Simulation summary

[r²SCAN+rVV10] Rb3Mg2NpS6 (space group C2/m): electron effective mass for density of states calculations = 8.5 m_0, effective density of states at the conduction band edge at 300 K = 6.2e+20 cm⁻³, energy separation to the next conduction band of the same spin = 0.05 eV, hole mass = 9.3 m_0, valence-band density-of-states effective mass = 6.8 m_0, valence band effective density of states N_v at 300 K = 4.4e+20 cm⁻³
[r²SCAN] Sr3Si4 (space group P42/mnm): electron effective mass for density of states calculations = 0.89 m_0, effective density of states at the conduction band edge at 300 K = 2.1e+19 cm⁻³, energy distance from the lowest conduction band to the next = 0.38 eV, hole mass = 1.3 m_0, valence-band density-of-states effective mass = 2.2 m_0, valence band effective density of states N_v at 300 K = 8.2e+19 cm⁻³
[r²SCAN+U] KCrF3 (space group I4/mcm): electron effective mass for density of states calculations = 6.8 m_0, effective density of states at the conduction band edge at 300 K = 4.5e+20 cm⁻³, energy separation to the next conduction band of the same spin = 0.00 eV, hole mass = 5.5 m_0, valence-band density-of-states effective mass = 13 m_0, valence band effective density of states N_v at 300 K = 1.2e+21 cm⁻³
[r²SCAN] orthorhombic PaNH2 (space group Pmmn): electron effective mass for density of states calculations = 4.3 m_0, effective density of states at the conduction band edge at 300 K = 2.2e+20 cm⁻³, energy distance from the lowest conduction band to the next = 0.08 eV, hole mass = 0.41 m_0, valence-band density-of-states effective mass = 0.70 m_0, valence band effective density of states N_v at 300 K = 1.5e+19 cm⁻³
[r²SCAN+U] Ba3CeMn2O9 (space group P-3m1): electron effective mass for density of states calculations = 9.9 m_0, effective density of states at the conduction band edge at 300 K = 7.8e+20 cm⁻³, energy separation to the next conduction band of the same spin = 0.00 eV, hole mass = 3.2 m_0, valence-band density-of-states effective mass = 5.4 m_0, valence band effective density of states N_v at 300 K = 3.1e+20 cm⁻³
[r²SCAN+U] monoclinic CuMn4O8 (space group C2/m): electron effective mass for density of states calculations = 3.6 m_0, effective density of states at the conduction band edge at 300 K = 1.7e+20 cm⁻³, energy separation to the next conduction band of the same spin = 0.42 eV, absolute energy difference between the majority- and minority-spin conduction band edges = 1.10 eV, hole mass = 2.4 m_0, valence-band density-of-states effective mass = 1.8 m_0
[r²SCAN] trigonal BaSrZn2O2Se2 (space group P3m1): electron effective mass for density of states calculations = 0.25 m_0, effective density of states at the conduction band edge at 300 K = 3.1e+18 cm⁻³, energy distance from the lowest conduction band to the next = 0.29 eV, hole mass = 1.0 m_0, valence-band density-of-states effective mass = 1.8 m_0, valence band effective density of states N_v at 300 K = 6.2e+19 cm⁻³
[r²SCAN+rVV10] triclinic CsTiPS5 (space group P-1): electron effective mass for density of states calculations = 6.2 m_0, effective density of states at the conduction band edge at 300 K = 3.9e+20 cm⁻³, energy distance from the lowest conduction band to the next = 0.39 eV, hole mass = 2.9 m_0, valence-band density-of-states effective mass = 3.0 m_0, valence band effective density of states N_v at 300 K = 1.3e+20 cm⁻³
[r²SCAN+rVV10] Rb5PdO2I (space group P4/mmm): electron effective mass for density of states calculations = 2.1 m_0, effective density of states at the conduction band edge at 300 K = 7.5e+19 cm⁻³, energy distance from the lowest conduction band to the next = 1.10 eV, hole mass = 5.4 m_0, valence-band density-of-states effective mass = 8.3 m_0, valence band effective density of states N_v at 300 K = 6e+20 cm⁻³
[r²SCAN+rVV10] monoclinic Na2PbPaCl8 (space group P2/m): electron effective mass for density of states calculations = 12 m_0, effective density of states at the conduction band edge at 300 K = 1.1e+21 cm⁻³, energy separation to the next conduction band of the same spin = 0.00 eV, absolute energy difference between the majority- and minority-spin conduction band edges = 0.30 eV, valence-band density-of-states effective mass = 19 m_0, valence band effective density of states N_v at 300 K = 2.1e+21 cm⁻³
[r²SCAN] trigonal La2PH2I (space group P-3m1): electron effective mass for density of states calculations = 2.3 m_0, effective density of states at the conduction band edge at 300 K = 8.5e+19 cm⁻³, energy distance from the lowest conduction band to the next = 1.03 eV, hole mass = 0.47 m_0, valence-band density-of-states effective mass = 1.2 m_0, valence band effective density of states N_v at 300 K = 3.3e+19 cm⁻³
[r²SCAN+rVV10] C14H14O4 (space group P-1): electron effective mass for density of states calculations = 7.9 m_0, effective density of states at the conduction band edge at 300 K = 5.5e+20 cm⁻³, energy distance from the lowest conduction band to the next = 0.06 eV, hole mass = 5.8 m_0, valence-band density-of-states effective mass = 5.9 m_0, valence band effective density of states N_v at 300 K = 3.6e+20 cm⁻³
[r²SCAN+rVV10] MgAl2Cl8 (space group C2/c): electron effective mass for density of states calculations = 0.46 m_0, effective density of states at the conduction band edge at 300 K = 7.9e+18 cm⁻³, energy distance from the lowest conduction band to the next = 1.05 eV, hole mass = 8.0 m_0, valence-band density-of-states effective mass = 13 m_0, valence band effective density of states N_v at 300 K = 1.1e+21 cm⁻³
[r²SCAN] Sr2AlO3Cl (space group P4/nmm): electron effective mass for density of states calculations = 0.65 m_0, effective density of states at the conduction band edge at 300 K = 1.3e+19 cm⁻³, energy distance from the lowest conduction band to the next = 0.18 eV, hole mass = 1.4 m_0, valence-band density-of-states effective mass = 3.0 m_0, valence band effective density of states N_v at 300 K = 1.3e+20 cm⁻³
[r²SCAN] hexagonal KAl3Ge2O9 (space group P6_3/mmc): electron effective mass for density of states calculations = 0.47 m_0, effective density of states at the conduction band edge at 300 K = 8e+18 cm⁻³, energy distance from the lowest conduction band to the next = 0.79 eV, hole mass = 5.5 m_0, valence-band density-of-states effective mass = 15 m_0, valence band effective density of states N_v at 300 K = 1.5e+21 cm⁻³
[r²SCAN] trigonal KPuF6 (space group P-31c): electron effective mass for density of states calculations = 36 m_0, effective density of states at the conduction band edge at 300 K = 5.3e+21 cm⁻³, energy separation to the next conduction band of the same spin = 0.00 eV, absolute energy difference between the majority- and minority-spin conduction band edges = 0.33 eV, valence-band density-of-states effective mass = 43 m_0, valence band effective density of states N_v at 300 K = 7e+21 cm⁻³
[r²SCAN+rVV10] monoclinic C3H11Br3InNSi (space group P2_1/c): electron effective mass for density of states calculations = 0.75 m_0, effective density of states at the conduction band edge at 300 K = 1.6e+19 cm⁻³, energy distance from the lowest conduction band to the next = 0.29 eV, hole mass = 12 m_0, valence-band density-of-states effective mass = 9.5 m_0, valence band effective density of states N_v at 300 K = 7.3e+20 cm⁻³
[r²SCAN+rVV10] trigonal CsCdInCl6 (space group P312): electron effective mass for density of states calculations = 0.71 m_0, effective density of states at the conduction band edge at 300 K = 1.5e+19 cm⁻³, energy distance from the lowest conduction band to the next = 1.09 eV, hole mass = 9.4 m_0, valence-band density-of-states effective mass = 19 m_0, valence band effective density of states N_v at 300 K = 2.1e+21 cm⁻³
[r²SCAN+rVV10] tetragonal NaBaAgSnSe4 (space group I-4): electron effective mass for density of states calculations = 0.27 m_0, effective density of states at the conduction band edge at 300 K = 3.4e+18 cm⁻³, energy distance from the lowest conduction band to the next = 1.53 eV, hole mass = 0.90 m_0, valence-band density-of-states effective mass = 0.99 m_0, valence band effective density of states N_v at 300 K = 2.5e+19 cm⁻³
[r²SCAN] trigonal CdTaSbO6 (space group P-31c): electron effective mass for density of states calculations = 0.50 m_0, effective density of states at the conduction band edge at 300 K = 8.8e+18 cm⁻³, energy distance from the lowest conduction band to the next = 0.14 eV, hole mass = 2.7 m_0, valence-band density-of-states effective mass = 5.8 m_0, valence band effective density of states N_v at 300 K = 3.5e+20 cm⁻³
[r²SCAN+rVV10] C18H17N3OS (space group P-1): electron effective mass for density of states calculations = 4.5 m_0, effective density of states at the conduction band edge at 300 K = 2.4e+20 cm⁻³, energy distance from the lowest conduction band to the next = 0.13 eV, hole mass = 12 m_0, valence-band density-of-states effective mass = 11 m_0, valence band effective density of states N_v at 300 K = 9e+20 cm⁻³
[r²SCAN+U] tetragonal Cs2UTeI5 (space group I4mm): electron effective mass for density of states calculations = 6.6 m_0, effective density of states at the conduction band edge at 300 K = 4.2e+20 cm⁻³, energy separation to the next conduction band of the same spin = 0.00 eV, hole mass = 1.6 m_0, valence-band density-of-states effective mass = 2.9 m_0, valence band effective density of states N_v at 300 K = 1.2e+20 cm⁻³
[r²SCAN+rVV10] triclinic Sr2B2S5 (space group P1): electron effective mass for density of states calculations = 3.8 m_0, effective density of states at the conduction band edge at 300 K = 1.9e+20 cm⁻³, energy distance from the lowest conduction band to the next = 0.73 eV, hole mass = 1.1 m_0, valence-band density-of-states effective mass = 2.3 m_0, valence band effective density of states N_v at 300 K = 8.6e+19 cm⁻³
[r²SCAN+rVV10] C19H18N2 (space group P-1): electron effective mass for density of states calculations = 12 m_0, effective density of states at the conduction band edge at 300 K = 1e+21 cm⁻³, energy distance from the lowest conduction band to the next = 0.11 eV, hole mass = 3.3 m_0, valence-band density-of-states effective mass = 6.4 m_0, valence band effective density of states N_v at 300 K = 4.1e+20 cm⁻³